Computed values

compound & space group & case & theory & surface energy γ [J/m²] \\
\hline
Sr2IrN2 & I4/mmm & (101) surface, ending in Sr over N & r²SCAN & 1.04 \\
As2 La1 Li3 (01$\bar{1}$1) & P$\bar{3}$m1 & terminated by a half-occupied layer of Li, with Li and As beneath & r²SCAN & 0.63 \\
Ga1 La2 N3 (010) & C2/c & terminated by 2 La, with 2 N beneath & r²SCAN & 1.09 \\
Sc4Ni2IrCu & R-3m & (0001) surface, ending in half a plane of Cu over Sc & r²SCAN & 1.49 \\
Ta1 W1 (100) & P4/nmm & Ta1 W1-terminated, with Ta1 W1 beneath & r²SCAN & 3.69 \\
Sc5SbTe5 & C2/m & (010) surface, ending in Sc5SbTe5 over Sc5SbTe5 & r2SCAN+rVV10 & 0.50 \\
B2 Ba2 Mg1 O6 (0001) & R$\bar{3}$m & Ba-terminated, with BO$_3$ beneath & r²SCAN & 0.44 \\
Mg1 O10 V4 (001) & P$\bar{1}$ & terminated by a half-occupied layer of Mg, with O beneath & r2SCAN+U & 0.83 \\